DFT results

## Y₂AlFeI₂ (Cm)
SevenNet-0 (machine-learned potential) results
remark: doubtful: it includes the strain energy of another functional's geometry
energy of mixing from YAlI and YFeI in the P-3m1 structure: 4.994 meV/atom

## Y₄Al₃FeI₄ (Cm)
SevenNet-0 (machine-learned potential) results
remark: doubtful: it includes the strain energy of another functional's geometry
energy of mixing from YAlI and YFeI in the P-3m1 structure: -6.198 meV/atom